Simulation summary

r²SCAN predicts that Zn replacing Cu (Zn_Cu) in monoclinic RuNi2Cu (Cm, No. 8) (1 in 9) (remark: doubtful) has a total spin moment per cell of 18.02 μB. mBEEF predicts that La substituting for W in wolframite-type MgWO4 (P2/c) (1 in 8) has a total spin moment per cell of 3 μB and a largest on-site spin moment of 0.697 μB. r2SCAN+D3(BJ)-ATM gives Nb replacing Si (Nb_Si) in pyrite-type SiN2 (1 in 16) a total spin moment per cell of 1 μB and a largest on-site spin moment of 0.529 μB. TM predicts that Ti replacing W (Ti_W) in orthorhombic Ba2WO5 (Pnma, No. 62) (1 in 4) has a total spin moment per cell of 2 μB and a largest on-site spin moment of 0.592 μB. LDA+U predicts that a neutral missing O atom (v_O) (next to 2 H) in kieserite-type H2NiSeO5 (36-atom cell) has a total spin moment per cell of 8 μB and a largest on-site spin moment of 1.708 μB. r²SCAN predicts that Mg replacing Bi (Mg_Bi) (site 1 of 2) in rhombohedral MnBi2GeS6 (R3, No. 146) (1 in 6) (remark: not the ground state; doubtful: the moment doesn't fit the electron count, so bands are partly filled on this k-mesh) has a total spin moment per cell of 10.25 μB and a largest on-site spin moment of 4.117 μB. GGA-PBEsol gives Ca substituting for Rb in RbGaCr2O8 (C2/m) (1 in 4) a total spin moment per cell of 1 μB and a largest on-site spin moment of 0.235 μB. rVV10 predicts that Zn replacing Tl (Zn_Tl) (4-fold site) in monoclinic Tl4ZrS4 (C2/m, No. 12) (1 in 12) (remark: doubtful: the k-mesh, or the interpolation on it, may be too coarse) has a total spin moment per cell of 0.414 μB and a largest on-site spin moment of 0.081 μB. r2SCAN+rVV10 gives Zn substituting for In (6-fold site) in Ba2In2O5 (Ima2) (1 in 8) (remark: doubtful: the moment doesn't fit the electron count, so bands are partly filled on this k-mesh) a total spin moment per cell of 0.667 μB and a largest on-site spin moment of 0.109 μB. r²SCAN gives a neutral In vacancy (site 6 of 6) in In6Al2P7Sb (R3m) (48-atom cell) (remark: doubtful: the moment doesn't fit the electron count, so bands are partly filled on this k-mesh) a total spin moment per cell of 1.75 μB and a largest on-site spin moment of 0.493 μB. r2SCAN+rVV10 predicts that Zn substituting for V in α-V2O5 (Pmmn) (1 in 8) has a total spin moment per cell of 3 μB and a largest on-site spin moment of 1.562 μB. mBJ predicts that Au substituting for Mg in Mg2C3 (Pnnm) (1 in 12) has a total spin moment per cell of 1 μB and a largest on-site spin moment of 0.142 μB. r²SCAN gives a neutral missing Cl atom (Va_Cl) in trigonal TlGeVCl6 (P312, No. 149) (27-atom cell) a total spin moment per cell of 7 μB and a largest on-site spin moment of 2.245 μB. r²SCAN predicts that Ge replacing Ga (Ge_Ga) (site 2 of 4) in rhombohedral Ga8PAs7 (R3, No. 146) (1 in 16) (remark: doubtful) has a total spin moment per cell of 0.924 μB. r²SCAN gives B replacing S (B_S) in tetragonal Zr2PdS4 (I4_1/amd, No. 141) (1 in 16) (remark: doubtful: the moment doesn't fit the electron count, so bands are partly filled on this k-mesh) a total spin moment per cell of 1.121 μB and a largest on-site spin moment of 0.160 μB. TASK predicts that Ru replacing Mn (Ru_Mn) (site 2 of 2) in monoclinic MnP4 (Cc, No. 9) (1 in 8) has a total spin moment per cell of 1 μB and a largest on-site spin moment of 1.108 μB. r²SCAN predicts that P replacing O (P_O) in cubic Ba2SnTiO6 (Fm-3m, No. 225) (4.17% P) has a total spin moment per cell of 1 μB and a largest on-site spin moment of 0.350 μB. DFT-LDA gives As substituting for S (5-fold site) in Ba6ZrS8 (Fm-3m) (1 in 16) a total spin moment per cell of 1.002 μB and a largest on-site spin moment of 0.293 μB. GGA-PBEsol predicts that Al replacing Ge (Al_Ge) in tetragonal Ge2SiN4 (I-42d, No. 122) (25% Al) has a total spin moment per cell of 1 μB and a largest on-site spin moment of 0.100 μB. r²SCAN gives Br replacing S (Br_S) (site 1 of 3) in hexagonal BeLa3LuS7 (P6_3, No. 173) (1 in 14) (remark: doubtful: the moment doesn't fit the electron count, so bands are partly filled on this k-mesh) a total spin moment per cell of 0.501 μB and a largest on-site spin moment of 0.147 μB. HSE predicts that a neutral missing Zr atom (v_Zr) (site 1 of 2) in rhombohedral Cr2TiZr2N5 (R3m, No. 160) (40-atom cell) (remark: not the ground state; doubtful: the k-mesh, or the interpolation on it, may be too coarse) has a total spin moment per cell of 18 μB. r²SCAN predicts that Ag substituting for Sr in Sr2ZrTiO6 (C2/m) (1 in 6) has a total spin moment per cell of 1 μB and a largest on-site spin moment of 0.370 μB. rev-vdW-DF2 gives a neutral H vacancy in BeH2 (I-42d) (48-atom cell) a total spin moment per cell of 0.999 μB and a largest on-site spin moment of 0.186 μB. DFT-LDA predicts that a neutral missing N atom (v_N) (site 3 of 5) in monoclinic Ga4Al2N5P (Cm, No. 8) (36-atom cell) (remark: doubtful) has a total spin moment per cell of 0.371 μB and a largest on-site spin moment of 0.064 μB. GGA-PBEsol gives Zn replacing Cr (Zn_Cr) in rhombohedral KCrS2 (R3m, No. 160) (1 in 7) a total spin moment per cell of 17 μB and a largest on-site spin moment of 2.707 μB. TM predicts that neutral interstitial B (B_i) in monoclinic SrZnB2O5 (C2, No. 5) (27-atom cell) has a total spin moment per cell of 1 μB and a largest on-site spin moment of 0.231 μB. TASK predicts that a neutral Al-on-As antisite (Al_As) in tetragonal GaAl3P2As2 (P-4m2, No. 115) (32-atom cell) (remark: doubtful: the moment doesn't fit the electron count, so bands are partly filled on this k-mesh) has a total spin moment per cell of 0.667 μB and a largest on-site spin moment of 0.077 μB. GGA-PBEsol predicts that Sb replacing Se (Sb_Se) in rhombohedral Ag3NO3Se (R3c, No. 161) (1 in 4) (remark: doubtful) has a total spin moment per cell of 0.380 μB and a largest on-site spin moment of 0.028 μB. r2SCAN+rVV10 predicts that a neutral H interstitial in SrMnTeO6 (P312) (27-atom cell) has a total spin moment per cell of 8 μB and a largest on-site spin moment of 2.466 μB. GGA-PBEsol gives Si replacing Al (Si_Al) (site 1 of 4) in trigonal NiCu5Al4 (P3m1, No. 156) (25% Si) (remark: doubtful) a total spin moment per cell of 0.231 μB and a largest on-site spin moment of 0.219 μB. r²SCAN gives Ni substituting for Cu in chalcopyrite CuAlSe2 (I-42d) (1 in 16) a total spin moment per cell of 1 μB and a largest on-site spin moment of 0.877 μB. GGA-PBEsol predicts that a neutral missing Cl atom (v_Cl) in tetragonal RbScF2Cl2 (P4/mmm, No. 123) (24-atom cell) has a total spin moment per cell of 1 μB and a largest on-site spin moment of 0.198 μB.